Simulation summary

Formula  Method  Result
Si(100)/Er$_{3}$Si$_{5}$ interface, with Se segregation  r2SCAN  interface energy 0.656 J/m²
GaAs(110)/Mg interface  r2SCAN  interface energy -0.182 J/m²
Ca on InGaAs2(110)  r2SCAN  interface energy -3.30 J/m²
Si(110)/Gd$_{3}$Si$_{5}$ interface, with In segregation  r2SCAN  interface energy 1.08 J/m²
CdZnTe$_{2}$(110)/Ir interface  r2SCAN  interface energy 1.43 J/m²
Ge(110)/Ag interface  r2SCAN  interface energy 0.832 J/m²
Ge(111)/TaC interface  r2SCAN  interface energy 1.30 J/m²
InAlAs$_{2}$(001)/Be interface  r2SCAN  interface energy 1.52 J/m²
Y3Ge5 on Ga2AsSb(001)  r2SCAN  interface energy -0.0589 J/m²
GaP(100)/LaSi$_{2}$ interface  r2SCAN  interface energy 0.153 J/m²
AlAs(001)/Yb interface  r2SCAN  interface energy -1.58 J/m²
Ge(111)/La interface  r2SCAN  interface energy -2.80 J/m²
Cu/Ir interface  r2SCAN  interface energy 0.650 J/m²; work of separation 3.44 J/m²
InGaP$_{2}$(001)/Nb interface  r2SCAN  interface energy -0.451 J/m²
GaAs(100)/Ti$_{5}$Si$_{3}$ interface  r2SCAN  interface energy 0.533 J/m²
GaSb(100)/Cr$_{3}$Si interface  r2SCAN  interface energy 2.04 J/m²
Si(111)/Rh$_{2}$Ge interface  r2SCAN  interface energy -0.705 J/m²
ZnS(001)/Bi interface  r2SCAN  interface energy 0.784 J/m²
ZnTe(001)/Ti interface  r2SCAN  interface energy 0.163 J/m²
Dy on ZnSe(001)  r2SCAN  interface energy -3.36 J/m²
CdSe(000-1)/Cd interface  r2SCAN  interface energy 0.302 J/m²
InGaAs$_{2}$(110)/YAs interface  r2SCAN  interface energy 0.598 J/m²
CdTe(001)/ErSb interface  r2SCAN  interface energy -0.0839 J/m²
ZnS(110)/K interface  r2SCAN  interface energy -1.82 J/m²
PdSi on SiGe(001)  r2SCAN  interface energy 1.07 J/m²
SiGe(100)/Er interface  r2SCAN  interface energy -3.00 J/m²
Ir on SiGe(110)  r2SCAN  interface energy -1.11 J/m²
GaP(100)/Nb interface  r2SCAN  interface energy -0.561 J/m²
CdS(10-10)/ErSi interface  r2SCAN  interface energy -0.866 J/m²
Ti2AlC on InAlP2(110)  r2SCAN  interface energy -0.267 J/m²
InP(100)/CrSi interface  r2SCAN  interface energy 1.47 J/m²
Si(100)/Ca interface  r2SCAN  interface energy -0.514 J/m²